Relaxed structures from a DFT study of these cases:
- W on Ga's site with added H near the interface of amorphous SiO2 on β-Ga2O3(-201)
- W on Ga's site near the interface of amorphous SiO2 on β-Ga2O3(-201)

They can include metastable forms and reference structures, such as a clean host or a free molecule. Learned potentials proposed many of the starting structures, and made any amorphous part.

A periodic cell (Ga59HO156Si33W, charge +1, net moment 3 μB), relaxed in r2SCAN:
250
Lattice="10.5862 0 0 0.3246 10.5813 0 0 0 27.0751" pbc="T T T"
Ga 4.107 6.847 0.289
Ga 8.006 0.605 0.362
Ga 10.274 2.9 0.626
Ga 1.769 4.775 0.676
O 9.793 1.118 0.836
O 3.521 5.179 0.842
O 5.832 7.183 0.892
O 8.062 9.406 0.89
O 8.977 6.547 1.05
O 1.433 3.043 1.12
O 2.076 0.339 1.218
Ga 6.387 8.849 1.295
O 10.772 8.891 1.261
O 6.958 1.649 1.411
O 3.046 8.01 1.377
O 4.128 2.392 1.468
O 6.309 4.488 1.453
O 5.149 10.121 1.517
O 9.088 3.866 1.578
O 0.847 5.98 1.693
Ga 4.569 4.102 2.202
Ga 0.163 0.09 2.269
Ga 5.329 1.224 2.325
Ga 7.455 3.247 2.296
Ga 6.598 6.118 2.318
Ga 9.046 8.465 2.26
Ga 2.486 2.106 2.394
Ga 1.489 7.558 2.416
Ga 3.534 9.619 2.399
Ga 9.706 5.468 2.528
O 7.211 8.006 2.967
O 0.802 1.53 3.316
O 1.717 9.323 3.321
O 9.537 10.059 3.262
O 3.499 0.754 3.447
O 5.796 2.885 3.448
O 2.995 3.686 3.401
O 7.968 5.323 3.448
O 5.097 5.688 3.386
O 10.051 7.293 3.414
O 6.369 0.117 3.641
O 8.536 2.294 3.663
O 4.538 8.555 3.676
O 10.718 4.399 3.752
O 2.323 6.553 3.793
Ga 8.044 0.614 4.154
Ga 10.239 2.691 4.188
Ga 1.855 4.829 4.218
Ga 4.054 6.882 4.245
Ga 6.204 9.053 4.234
Ga 5.604 3.089 5.248
Ga 1.551 9.431 5.206
Ga 3.419 0.95 5.281
Ga 7.791 5.22 5.283
Ga 9.955 7.321 5.273
O 3.219 9.858 5.846
O 5.095 1.423 5.876
O 7.285 3.559 5.88
O 9.462 5.669 5.924
O 1.039 7.787 5.864
O 0.06 0.047 5.996
O 7.896 0.718 6.044
O 6.611 6.409 6.042
O 8.749 8.502 6.013
O 2.265 2.153 6.066
O 10.098 2.82 6.069
O 4.451 4.265 6.066
O 1.692 4.928 6.091
O 3.871 7.038 6.096
O 6.032 9.166 6.067
Ga 9.411 10.047 7.019
Ga 6.111 0.363 7.081
Ga 0.706 1.568 7.057
Ga 8.312 2.462 7.066
Ga 2.906 3.68 7.089
Ga 10.524 4.548 7.094
Ga 5.07 5.785 7.083
Ga 2.102 6.674 7.065
Ga 7.22 7.923 7.09
Ga 4.25 8.808 7.075
O 9.508 1.224 8.08
O 1.117 3.32 8.14
O 3.296 5.424 8.105
O 0.556 6.083 8.129
O 5.47 7.559 8.075
O 2.717 8.2 8.111
O 7.624 9.683 8.064
O 4.878 10.353 8.114
O 6.793 1.863 8.188
O 8.966 3.951 8.178
O 1.701 0.5 8.304
O 6.095 4.721 8.339
O 10.428 8.974 8.255
O 3.924 2.629 8.358
O 8.22 6.857 8.401
Ga 9.963 7.292 8.8
Ga 1.543 9.396 8.841
Ga 3.379 0.96 8.915
Ga 7.78 5.134 8.91
Ga 5.602 3.052 8.963
Ga 9.354 1.346 9.919
Ga 3.146 5.54 9.949
Ga 5.202 7.723 9.888
Ga 7.394 9.951 9.886
Ga 0.961 3.438 10.004
O 9.13 10.262 10.404
O 4.831 6.019 10.472
O 0.405 1.798 10.585
O 2.629 3.908 10.606
O 6.813 8.326 10.568
O 3.123 1.186 10.742
O 9.921 7.368 10.674
O 4.136 8.966 10.658
O 1.352 9.475 10.684
O 5.944 0.462 10.806
O 5.536 3.222 10.832
O 7.615 5.052 10.808
O 2.067 6.792 10.758
O 10.363 4.59 10.904
O 8.308 2.245 11.297
W 8.026 6.994 11.582
Ga 10.271 9.209 11.563
Ga 0.556 6.168 11.675
Ga 5.7 4.891 11.767
Ga 2.691 8.384 11.769
Ga 4.585 10.563 11.816
Ga 1.477 0.725 11.898
Ga 6.4 1.884 12.038
Ga 3.534 2.834 12.003
Ga 8.818 4.054 11.973
H 6.182 8.874 11.987
O 8.748 8.688 12.504
O 10.393 0.168 12.648
O 6.365 6.368 12.686
O 2.967 10.036 12.69
O 4.723 1.572 12.803
O 4.188 4.429 12.85
O 0.76 7.859 12.818
O 1.933 2.314 12.919
O 5.864 9.218 12.886
Ga 9.111 1.374 12.96
O 1.432 5.144 13.011
O 9.041 5.828 12.982
O 3.682 7.29 13.014
O 6.945 3.59 13.193
O 7.463 0.708 13.412
O 9.7 3.06 13.367
Ga 3.086 5.695 13.62
Ga 7.632 9.488 13.666
Ga 0.85 3.531 13.755
Ga 5.406 7.534 13.757
Si 8.425 6.517 14.415
Si 0.573 7.881 14.448
O 7.373 7.819 14.534
Si 6.96 3.818 14.842
O 0.866 9.378 14.938
O 9.77 7.231 15.004
O 1.666 6.849 15.056
O 7.76 5.226 15.152
O 4.807 7.268 15.419
O 7.655 2.528 15.545
O 5.476 3.939 15.513
O 0.729 4.197 15.455
O 9.223 0.341 15.623
O 3.141 5.15 15.656
Si 1.502 5.494 15.969
Si 0.47 10.418 16.106
O 1.106 1.138 16.299
Si 8.089 1.24 16.413
O 3.191 2.774 16.413
Si 4.153 4.064 16.418
Si 4.826 8.04 16.8
O 6.826 0.337 16.888
O 3.882 9.38 16.858
O 6.357 8.48 17.163
Si 2.076 2.002 17.304
O 0.941 5.953 17.381
O 0.507 9.518 17.434
O 8.899 1.685 17.724
O 4.446 4.547 17.939
O 4.213 7.121 17.995
Si 6.728 9.795 18.024
O 2.982 1.06 18.228
O 8.097 4.124 18.165
O 1.255 2.961 18.322
Si 3.783 10.12 18.316
O 9.114 6.426 18.674
Si 4.846 5.884 18.81
O 6.448 6.098 18.762
Si 10.734 6.274 18.765
O 5.34 10.139 18.842
Si 8.432 2.711 18.869
Si 0.979 9.199 18.953
O 7.98 9.534 19.021
Si 7.879 5.451 19.077
O 2.568 9.433 19.16
O 0.722 7.656 19.32
O 7.052 2.189 19.548
Si 0.592 3.445 19.736
O 0.498 5.057 19.745
O 10.539 10.111 19.826
O 9.69 2.818 19.871
O 4.295 5.885 20.326
Si 8.995 9.804 20.271
O 7.869 4.975 20.62
O 8.1 0.462 21.109
Si 6.931 1.559 21.052
O 1.396 3.059 21.056
O 5.483 0.883 21.278
O 9.096 8.559 21.302
O 3.308 10.299 21.719
Si 4.38 5.595 21.939
Si 7.287 4.36 22.011
O 7.319 2.742 22.074
Si 4.13 0.83 22.165
O 3.543 2.315 22.169
O 5.723 4.727 22.168
Si 2.33 3.348 22.34
O 3.014 4.811 22.341
O 0.883 8.801 22.526
Si 9.822 8.666 22.758
Si 2.16 9.789 22.814
O 4.509 6.892 22.905
O 8.267 4.936 23.148
O 1.182 0.595 23.296
O 9.279 10.021 23.484
O 9.318 7.359 23.572
O 4.547 0.526 23.695
O 1.464 3.107 23.715
O 3.061 9.199 24.016
Si 8.264 6.231 24.117
O 6.726 6.648 24.239
Si 0.92 1.732 24.389
Si 5.216 7.19 24.369
O 5.526 8.77 24.649
Si 4.402 9.9 24.642
O 9.928 1.614 24.746
Si 8.996 0.254 24.879
O 7.675 0.732 25.648
O 8.71 5.803 25.595
O 4.274 6.678 25.566
O 1.672 1.436 25.812
O 9.922 9.705 25.9
O 4.082 10.473 26.125
O 0.234 7.231 26.3
O 1.802 9.38 26.325
Si 2.259 0.174 26.659
O 10.713 4.639 26.701
Si 0.37 8.784 26.68
Si 9.784 6.044 26.751

A periodic cell (Ga59HO156Si33W, net moment 2 μB), relaxed in r2SCAN:
250
Lattice="10.5862 0 0 0.3246 10.5813 0 0 0 27.0751" pbc="T T T"
Ga 4.113 6.86 0.314
Ga 8.01 0.607 0.382
Ga 10.283 2.9 0.654
Ga 1.776 4.779 0.692
O 9.801 1.116 0.842
O 3.53 5.183 0.84
O 5.842 7.194 0.901
O 8.066 9.409 0.904
O 1.451 3.038 1.112
O 8.973 6.541 1.059
O 2.08 0.332 1.221
Ga 6.392 8.858 1.333
O 10.775 8.886 1.273
O 6.958 1.661 1.411
O 3.05 8.018 1.392
O 4.136 2.397 1.476
O 6.316 4.493 1.457
O 5.151 10.132 1.524
O 9.088 3.874 1.579
O 0.85 5.993 1.692
Ga 4.579 4.107 2.215
Ga 0.174 0.09 2.286
Ga 5.336 1.23 2.344
Ga 7.461 3.253 2.313
Ga 6.609 6.12 2.326
Ga 9.051 8.475 2.282
Ga 2.495 2.112 2.405
Ga 1.492 7.563 2.438
Ga 3.543 9.624 2.425
Ga 9.71 5.474 2.546
O 7.223 8.009 2.981
O 0.81 1.541 3.314
O 1.725 9.332 3.335
O 9.547 10.066 3.269
O 2.999 3.696 3.398
O 5.099 5.698 3.382
O 10.063 7.3 3.421
O 3.506 0.761 3.456
O 5.804 2.891 3.457
O 7.973 5.324 3.455
O 6.39 0.111 3.634
O 8.555 2.287 3.653
O 0.151 4.39 3.734
O 4.562 8.554 3.676
O 2.341 6.553 3.793
Ga 8.056 0.618 4.179
Ga 10.248 2.693 4.209
Ga 1.863 4.835 4.232
Ga 4.068 6.887 4.267
Ga 6.22 9.057 4.263
Ga 1.558 9.45 5.233
Ga 3.426 0.96 5.299
Ga 5.619 3.101 5.266
Ga 7.798 5.239 5.301
Ga 9.961 7.344 5.29
O 3.238 9.859 5.841
O 5.111 1.426 5.86
O 7.308 3.566 5.866
O 9.486 5.675 5.894
O 1.053 7.796 5.859
O 0.064 0.067 6.003
O 6.613 6.435 6.032
O 8.761 8.53 6.011
O 7.91 0.734 6.051
O 2.269 2.162 6.075
O 10.107 2.833 6.076
O 4.462 4.289 6.06
O 1.696 4.94 6.092
O 3.878 7.057 6.108
O 6.048 9.179 6.083
Ga 6.124 0.381 7.098
Ga 0.7 1.585 7.088
Ga 8.321 2.483 7.094
Ga 2.913 3.7 7.091
Ga 10.526 4.572 7.103
Ga 5.085 5.804 7.106
Ga 2.107 6.697 7.081
Ga 7.235 7.939 7.111
Ga 4.257 8.818 7.107
Ga 9.422 10.072 7.056
O 9.513 1.242 8.108
O 1.121 3.337 8.141
O 3.297 5.44 8.094
O 0.567 6.104 8.133
O 5.479 7.571 8.093
O 2.711 8.225 8.121
O 7.655 9.705 8.07
O 4.878 10.376 8.091
O 6.781 1.895 8.151
O 8.978 3.989 8.163
O 1.71 0.503 8.306
O 3.943 2.655 8.342
O 6.132 4.727 8.328
O 8.268 6.847 8.341
O 10.451 8.989 8.278
Ga 9.975 7.309 8.836
Ga 3.39 0.989 8.889
Ga 7.803 5.16 8.949
Ga 1.553 9.415 8.905
Ga 5.619 3.073 8.98
Ga 3.136 5.566 9.94
Ga 5.264 7.688 9.944
Ga 7.472 9.917 9.915
Ga 9.33 1.413 9.977
Ga 0.952 3.458 10.006
O 4.834 5.979 10.419
O 6.963 8.215 10.41
O 9.178 10.291 10.453
O 0.435 1.806 10.575
O 2.629 3.924 10.58
O 4.17 8.951 10.64
O 5.965 0.476 10.679
O 3.179 1.174 10.714
O 9.947 7.397 10.695
O 5.487 3.236 10.849
O 7.625 5.203 10.822
O 2.083 6.83 10.752
O 1.398 9.516 10.76
O 10.378 4.611 10.926
O 8.195 2.496 10.97
Ga 0.574 6.199 11.671
W 8.039 7.16 11.71
Ga 10.27 9.256 11.671
Ga 4.737 10.484 11.675
Ga 5.741 4.937 11.784
Ga 2.74 8.404 11.812
Ga 1.509 0.761 11.854
Ga 6.538 1.872 11.95
Ga 3.612 2.873 11.913
Ga 8.794 4.036 11.945
O 6.291 6.575 12.486
O 8.772 8.607 12.588
O 10.472 0.194 12.72
O 3.072 10.131 12.712
O 4.754 1.568 12.754
O 4.213 4.471 12.843
O 2.022 2.331 12.908
O 0.788 7.869 12.854
O 1.482 5.187 12.996
O 8.98 5.834 12.996
O 3.755 7.38 13.015
O 7.446 0.81 13.161
O 6.954 3.713 13.162
O 5.733 9.498 13.16
O 9.724 2.982 13.299
H 6.62 9.913 13.281
Ga 9.142 1.202 13.407
Ga 3.155 5.789 13.597
Ga 0.865 3.553 13.663
Ga 5.622 7.723 13.825
Ga 3.872 0.535 14.415
Si 8.446 6.407 14.521
Si 0.568 7.845 14.478
O 7.312 7.495 14.632
Si 6.985 3.792 14.82
O 0.873 9.346 14.988
O 1.709 6.847 15.064
O 9.818 7.136 15.058
O 7.974 5.01 15.245
O 0.774 4.166 15.395
O 4.717 7.328 15.377
O 9.278 0.466 15.5
O 7.545 2.405 15.467
O 5.503 3.964 15.509
O 3.169 5.15 15.686
Si 1.525 5.466 15.933
Si 0.483 10.447 16.088
O 1.144 1.144 16.286
Si 8.045 1.188 16.375
O 3.221 2.785 16.448
Si 4.187 4.078 16.424
Si 4.762 8.005 16.794
O 6.853 0.249 16.919
O 3.801 9.333 16.922
O 6.286 8.428 17.206
Si 2.097 2.009 17.312
O 0.927 5.891 17.35
O 0.406 9.624 17.459
O 8.873 1.679 17.664
O 4.495 4.509 17.961
O 4.163 7.063 17.989
Si 6.692 9.732 18.047
O 8.016 4.088 18.172
O 2.975 1.055 18.25
O 1.256 2.956 18.324
Si 3.745 10.105 18.352
O 9.087 6.38 18.634
Si 10.709 6.249 18.708
Si 8.403 2.672 18.837
Si 4.832 5.864 18.822
O 6.429 6.109 18.82
Si 0.915 9.215 18.947
O 5.307 10.12 18.864
Si 7.853 5.426 19.076
O 7.924 9.466 19.074
O 0.671 7.654 19.235
O 2.497 9.456 19.188
O 7.051 2.111 19.541
Si 0.566 3.446 19.721
O 0.47 5.057 19.728
O 9.671 2.796 19.826
O 10.482 10.078 19.872
O 4.261 5.865 20.336
Si 8.943 9.751 20.31
O 7.881 4.956 20.626
Si 6.915 1.524 21.057
O 1.34 3.075 21.065
O 8.058 0.407 21.159
O 5.462 0.863 21.291
O 9.067 8.505 21.339
O 3.297 10.262 21.72
Si 4.368 5.573 21.943
Si 7.282 4.341 22.007
O 3.501 2.293 22.116
O 7.308 2.723 22.06
Si 4.1 0.814 22.159
O 5.717 4.708 22.158
Si 2.303 3.333 22.333
O 3.005 4.787 22.358
O 0.87 8.765 22.537
Si 9.811 8.628 22.784
Si 2.145 9.76 22.816
O 4.503 6.865 22.914
O 8.247 4.908 23.162
O 1.167 0.572 23.282
O 9.273 9.983 23.509
O 9.32 7.32 23.602
O 4.49 0.545 23.704
O 1.46 3.078 23.718
O 3.046 9.18 24.021
Si 8.256 6.198 24.14
O 6.722 6.632 24.257
Si 0.917 1.701 24.389
Si 5.215 7.189 24.37
O 5.531 8.778 24.588
Si 4.388 9.89 24.636
O 9.925 1.591 24.742
Si 8.992 0.234 24.895
O 8.702 5.765 25.615
O 4.277 6.714 25.582
O 7.675 0.72 25.662
O 1.68 1.398 25.8
O 9.927 9.699 25.92
O 4.085 10.433 26.131
O 10.802 7.223 26.3
O 1.803 9.354 26.333
Si 2.262 0.146 26.669
O 10.721 4.634 26.712
Si 0.368 8.769 26.698
Si 9.78 6.029 26.768

A periodic cell (Ga59HO156Si33W, net moment 2 μB), relaxed in r2SCAN:
250
Lattice="10.5862 0 0 0.3246 10.5813 0 0 0 27.0751" pbc="T T T"
Ga 4.125 6.817 0.306
Ga 8.017 0.559 0.381
Ga 10.286 2.859 0.635
Ga 1.786 4.735 0.679
O 9.807 1.075 0.836
O 3.541 5.137 0.824
O 5.853 7.14 0.903
O 8.078 9.359 0.895
O 1.45 3.001 1.11
O 8.996 6.511 1.055
O 2.083 0.306 1.222
Ga 6.406 8.804 1.326
O 10.789 8.854 1.261
O 6.963 1.609 1.41
O 3.056 7.975 1.375
O 4.14 2.347 1.466
O 6.324 4.44 1.454
O 5.162 10.076 1.51
O 9.096 3.828 1.573
O 0.859 5.948 1.678
Ga 4.585 4.055 2.206
Ga 0.182 0.044 2.276
Ga 5.339 1.177 2.333
Ga 7.468 3.201 2.307
Ga 6.616 6.067 2.326
Ga 9.067 8.416 2.268
Ga 2.499 2.063 2.399
Ga 1.504 7.513 2.426
Ga 3.556 9.572 2.411
Ga 9.723 5.425 2.536
O 7.237 7.953 2.974
O 0.818 1.49 3.307
O 1.74 9.277 3.321
O 9.557 10.011 3.257
O 3.524 0.703 3.442
O 3.008 3.648 3.387
O 7.984 5.268 3.449
O 5.11 5.638 3.382
O 10.077 7.245 3.416
O 5.806 2.831 3.451
O 6.397 0.052 3.625
O 8.559 2.233 3.649
O 0.163 4.344 3.728
O 4.574 8.496 3.665
O 2.354 6.497 3.776
Ga 8.065 0.557 4.165
Ga 10.255 2.646 4.19
Ga 1.876 4.782 4.232
Ga 4.077 6.832 4.258
Ga 6.233 8.997 4.254
Ga 1.574 9.368 5.215
Ga 3.452 0.88 5.286
Ga 5.624 3.02 5.259
Ga 7.806 5.167 5.293
Ga 9.977 7.266 5.287
O 1.071 7.717 5.847
O 3.253 9.783 5.828
O 5.132 1.343 5.866
O 7.309 3.495 5.859
O 9.492 5.599 5.894
O 7.921 0.648 6.042
O 2.287 2.094 6.017
O 6.621 6.356 6.031
O 8.759 8.449 5.993
O 0.401 10.564 5.981
O 10.114 2.767 6.059
O 4.472 4.204 6.069
O 1.717 4.88 6.094
O 3.889 6.975 6.101
O 6.055 9.104 6.075
Ga 0.735 1.503 7.03
Ga 9.426 9.982 7.032
Ga 6.138 0.288 7.113
Ga 8.334 2.403 7.061
Ga 2.923 3.612 7.08
Ga 10.528 4.502 7.116
Ga 5.083 5.731 7.096
Ga 2.114 6.615 7.092
Ga 7.247 7.861 7.102
Ga 4.267 8.742 7.091
O 9.539 1.165 8.06
O 6.813 1.808 8.145
O 1.165 3.238 8.078
O 3.317 5.368 8.134
O 0.559 6.044 8.12
O 5.49 7.493 8.078
O 2.728 8.146 8.105
O 7.647 9.601 8.088
O 4.896 10.279 8.109
O 8.959 3.902 8.157
O 10.451 8.89 8.23
O 1.739 0.429 8.267
O 3.947 2.538 8.323
O 6.113 4.67 8.335
O 8.264 6.769 8.351
Ga 1.551 9.342 8.839
Ga 3.409 0.876 8.933
Ga 5.621 2.986 8.916
Ga 7.789 5.091 8.939
Ga 9.968 7.233 8.862
Ga 9.4 1.276 9.904
Ga 1.095 3.301 9.937
Ga 5.293 7.662 9.904
Ga 3.191 5.485 9.999
Ga 7.466 9.745 9.967
O 9.196 10.187 10.365
O 0.481 1.688 10.532
O 4.888 5.949 10.534
O 6.973 8.062 10.529
O 2.742 3.795 10.566
O 10.486 4.484 10.648
O 3.169 1.076 10.744
O 9.866 7.335 10.722
O 4.17 8.839 10.687
O 1.358 9.39 10.666
O 6.002 0.306 10.802
O 5.648 3.117 10.767
O 7.633 5.063 10.845
O 2.066 6.693 10.814
O 8.37 2.219 11.232
Ga 10.269 9.147 11.592
Ga 0.515 6.043 11.709
Ga 9.025 3.994 11.802
Ga 5.841 4.699 11.802
Ga 2.662 8.321 11.775
Ga 1.502 0.656 11.886
W 8.095 6.919 11.874
Ga 4.64 10.424 11.879
Ga 6.433 1.773 11.951
Ga 3.548 2.753 12.013
H 5.401 6.801 12.036
O 8.655 8.79 12.519
O 10.405 0.131 12.625
O 9.483 5.62 12.661
O 6.104 6.535 12.667
O 2.943 9.968 12.684
O 4.762 1.546 12.754
O 4.244 4.366 12.801
O 0.732 7.898 12.817
O 1.951 2.249 12.919
Ga 9.139 1.337 12.956
O 1.532 5.045 12.997
O 3.651 7.285 13.101
O 6.904 3.699 13.166
O 5.635 9.421 13.158
O 9.751 3.003 13.308
O 7.45 0.806 13.367
Ga 3.158 5.621 13.581
Ga 7.404 9.595 13.568
Ga 0.875 3.482 13.762
Ga 5.24 7.853 13.998
Si 8.178 6.836 14.325
Si 0.463 7.946 14.433
O 7.14 8.102 14.731
Si 6.936 3.97 14.8
O 9.605 7.399 14.929
O 7.678 5.414 15.045
O 0.824 9.429 14.96
O 1.491 6.871 15.057
O 7.628 2.673 15.525
O 5.449 4.063 15.504
O 0.709 4.155 15.459
O 9.22 0.492 15.585
O 3.076 5.204 15.607
O 4.668 7.306 15.601
Si 1.414 5.509 15.924
Si 0.446 10.52 16.081
O 1.106 1.23 16.269
Si 8.068 1.37 16.374
O 3.194 2.86 16.435
Si 4.125 4.175 16.4
O 6.822 0.447 16.89
Si 4.745 8.14 16.94
O 3.816 9.489 16.935
Si 2.036 2.113 17.291
O 6.275 8.588 17.277
O 0.868 5.933 17.365
O 0.466 9.679 17.449
O 8.879 1.801 17.697
O 4.396 4.683 17.918
Si 6.688 9.94 18.046
O 8.02 4.198 18.195
O 4.147 7.262 18.175
O 2.902 1.189 18.273
O 1.204 3.072 18.308
Si 3.734 10.264 18.369
Si 10.7 6.335 18.741
O 9.075 6.488 18.702
O 6.402 6.185 18.806
Si 8.403 2.783 18.869
Si 4.801 5.963 18.86
Si 0.947 9.296 18.944
O 5.303 10.335 18.861
Si 7.831 5.528 19.104
O 7.933 9.651 19.053
O 0.705 7.734 19.237
O 2.522 9.557 19.21
O 7.051 2.21 19.569
Si 0.562 3.541 19.734
O 0.474 5.154 19.77
O 9.66 2.91 19.871
O 10.506 10.166 19.858
Si 8.966 9.857 20.294
O 4.272 5.858 20.379
O 7.817 5.047 20.649
Si 6.933 1.597 21.077
O 1.366 3.14 21.055
O 8.093 0.498 21.174
O 5.485 0.926 21.319
O 9.079 8.586 21.299
O 3.323 10.312 21.727
Si 7.273 4.397 22.036
Si 4.366 5.599 21.989
O 3.503 2.336 22.146
O 7.325 2.783 22.089
Si 4.119 0.864 22.178
O 5.707 4.733 22.239
Si 2.299 3.373 22.349
O 2.999 4.829 22.412
O 0.891 8.804 22.506
Si 9.831 8.672 22.745
Si 2.163 9.798 22.806
O 4.514 6.913 22.926
O 8.273 4.953 23.165
O 1.17 0.6 23.281
O 9.294 10.016 23.491
O 9.345 7.361 23.563
O 4.51 0.579 23.72
O 1.44 3.103 23.724
O 3.058 9.216 24.016
Si 8.286 6.249 24.128
O 6.753 6.689 24.249
Si 0.916 1.719 24.396
Si 5.238 7.221 24.377
O 5.537 8.808 24.616
Si 4.397 9.922 24.642
O 9.93 1.593 24.772
Si 9.005 0.227 24.897
O 8.731 5.808 25.6
O 4.307 6.708 25.578
O 7.681 0.693 25.665
O 1.685 1.411 25.804
O 9.933 9.664 25.9
O 4.09 10.46 26.137
O 0.262 7.199 26.301
O 1.813 9.359 26.322
Si 2.264 0.152 26.667
O 10.725 4.603 26.697
Si 0.387 8.752 26.684
Si 9.811 6.015 26.761
